formula & system & method & remark & (+1/-1) charge transition level above the VBM of amorphous In$_{2}$O$_{3}$ [eV] & E$_{CBM}$(a-In$_{2}$O$_{3}$) − ε(+1/-1) [eV] & (+1/-1) charge transition level above the VBM of amorphous HfO$_{2}$ [eV] & E$_{CBM}$(a-HfO$_{2}$) − ε(+1/-1) [eV] \\
\hline
interstitial H near the a-HfO$_{2}$/a-In$_{2}$O$_{3}$ interface & host a-In$_{2}$O$_{3}$, depth from interface 2: 1.7 Å, bonded neighbors: 1 O at q = +1, 2 In at q = -1 & HSE06 & one site in one model; one charge is only metastable; this method missed its lab check & 3.88 & -1.84 & 3.91 & 1.65 \\